Calculated properties

InGaZnO4 (P2/m), Mn substitutional on Ga, Ga and Zn ordered in rows, charge -1, spin 5/2, about Cs symmetry, nucleus: Zn with 4 O at 1.93 to 2.01 Å, 3.33 Å from the atom with the most spin, mean of 2 alike
functional: r2SCAN on HSE06 geometries
remark: the sign means little, as η is near 1
C_Q(⁶⁷Zn): -8.51 MHz

ZnO, Ag substitutional on Zn adjacent to a Na substitutional on Zn, charge 0, spin 1, about Cs symmetry, nucleus: Zn with 4 O at 1.95 to 1.96 Å, 3.35 Å from the atom with the most spin, mean of 2 alike
functional: DD-PBE0 on HSE06 geometries
remark: the sign means little, as η is near 1
C_Q(⁶⁷Zn): 6.42 MHz